## FeAsS (Pmn21)
DFT-r2SCAN results
ΔH_f: -0.35 eV/atom

## PtCuAu14 (Amm2)
DFT-r2SCAN results
ΔH_f: 0.01 eV/atom

## CsMnICl2 (R-3m)
r²SCAN+U+rVV10 results
ΔH_f: -1.69 eV/atom

## Ni-Ir-Cu compound Ni₂IrCu (P4/mmm, no. 123)
DFT-r2SCAN results
ΔH_f: 0.05 eV/atom

## Sr₃IBr₅ (Cmmm, no. 65)
r²SCAN+rVV10 results
ΔH_f: -2.28 eV/atom

## Cm₂Zr₂O₇ (Fd3̄m, no. 227)
DFT-r2SCAN results
ΔH_f: -3.66 eV/atom

## Ta-W-Cu compound Ta₅W₄Cu (P4/mmm, no. 123)
DFT-r2SCAN results
ΔH_f: -0.04 eV/atom

## Sn₂P₃O₁₀ (P2₁/m, no. 11)
DFT-r2SCAN results
ΔH_f: -2.04 eV/atom